First-principles data

According to PBE, a two-dimensional structure of Hf₃TiSe₈ (uniaxial strain ε_yy = -0.5%, y in-plane and ⊥ shortest lattice vector) (remark: doubtful: the gap is so narrow that the bands may be inverted) has a hole effective mass (harmonic mean over directions) of 0.146 m_e.
At the PBE level, tetragonal BaTiO3 (P4mm) (+1% uniaxial strain along [001], other dimensions held) (remark: doubtful) shows a hole effective mass (harmonic mean over directions) of 1.296 m_e.
According to PBEsol, ZrP₂S₆ (Fdd2, #43) has a hole effective mass (harmonic mean over directions) of 1.506 m_e.
According to PBE, AlInN₂ (R-3m, #166) (remark: doubtful) has a hole effective mass (harmonic mean over directions) of 0.711 m_e.